Formula & Space group & Case & Functional & Result & experiment \\
\hline
C28H16S2 & #14 & under an applied pressure of 6 GPa & LDA & theoretical band-gap energy 1.26 eV & - \\
Al1 Fe1 Pb1 & #107 & - & SCAN & heat of formation 0.29 eV atom⁻¹ & - \\
Se2 Sn2 Te3 Zn3 & #44 & - & PET-OMAD-S (machine-learned potential) & heat of formation -0.26 eV atom⁻¹ & - \\
C2 Hf3 Mo2 N3 & #160 & - & r2SCAN & atomic volume 11.5 Å3/atom & - \\
Cl6 Fr2 Te1 & #225 & - & HSE06 & theoretical lowest direct bandgap 3.745 eV; median of the optical transition energies 9.017 eV & - \\
Ge1 Li2 Mg1 Te4 & #82 & - & PBEsol & lowest Γ-point phonon frequency excluding acoustic modes (imaginary reported as negative) 34.86 1/cm & - \\
Hf3 Se1 Te2 & #12 & constrained to the Ti3Te2Se lattice & rev-vdW-DF2 & density of states N(E) averaged over approximately EF ± 0.4 eV 0.524 states/eV per atom & - \\
nickelphosphide (trinickel phosphide) & - & uniaxially strained by -2.4% along [001] & r2SCAN & theoretical band-gap energy 0.00 eV & unstrained Ni3P (I-4): band gap 0 eV (a metal, no gap) \\
Al6 Si5 & #167 & uniaxially strained by +1% along [0001] & MN12-SX & electron effective mass m* 0.64 m_e & - \\
WCo3Ni4 & I4/mmm & - & MACE-MPA-0 (machine-learned potential) & atomic volume 11.5 Å3/atom & - \\
A15 Ti3Ir & Pm-3n & +2.25% uniaxial strain along [110] & r2SCAN & strain energy Es -1.425 meV atom⁻¹; stress along the uniaxial loading direction (positive for tension) 1.251 GPa & - \\
Cd2 Pb1 Se4 Sn1 & #69 & - & r2SCAN & atomic volume 25.7 Å3/atom & - \\
Ag1 Nb3 & #223 & - & HSE06 & bulk elastic modulus 176 GPa & - \\
In2Si2P3Br3 & - & sheet, on the lattice of Al2Si2P3Br3 & HSE06 & theoretical band-gap energy 2.17 eV & - \\
ZnI2 & - & sheet & PBEsol & electron affinity 4.05 eV & - \\
Ga1 Sr4 Zn3 & #25 & - & PET-MAD-S 1.6 (machine-learned potential) & lowest Γ-point phonon frequency excluding acoustic modes (imaginary reported as negative) 44.49 1/cm & - \\
Al5 P1 Sb4 & #160 & ε_biax = +1.5% in the (0001) plane, all other strains zero & HSE06 & theoretical lowest direct bandgap 0.862 eV; hole effective mass mh* harmonically averaged over directions 0.217 m_e; strain energy Es 5.431 meV atom⁻¹; half-trace of the in-plane stress tensor (compression negative) 2.078 GPa & - \\
Hf3 Nb2 O10 & #166 & - & PET-OMat-S (machine-learned potential) & bulk elastic modulus 245 GPa & - \\
VRu3 & P63/mmc & - & PBEsol & atomic volume 13.2 Å3/atom & - \\
Fe1 V15 & #65 & - & MS0 & theoretical band-gap energy 0.00 eV & - \\
LiF5 & I41/amd & - & r²SCAN+D3(BJ) & theoretical lowest direct bandgap 1.276 eV & - \\
HfPt2NiGe2 & P-4m2 & - & r2SCAN & density of states N(E) averaged over approximately EF ± 0.2 eV 0.519 states/eV per atom & - \\
Au1 La1 & #221 & - & BEEF-vdW & atomic volume 27.7 Å3/atom & - \\
Ag4 Sc5 Zn1 & #123 & - & PBEsol & atomic volume 19.1 Å3/atom & - \\